According to r2SCAN+U, FeCr$_2$Cl$_6$ [Pnnm] has a maximum local magnetic moment of 3.57 μ_B, a saturation magnetisation μ_0M_s of 0.23 T and an energy by which FM order is favored over the best competing order of -20 meV per magnetic atom.
At the r²SCAN level, MoF$_3$ [R-3c] shows a maximum local magnetic moment of 1.68 μ_B, a saturation magnetisation μ_0M_s of 0.00 T and an energy by which FM order is favored over the best competing order of -40 meV per magnetic atom. In experiments on it, the ordered moment is 3 μB (distorted ReO3 type, for Mo).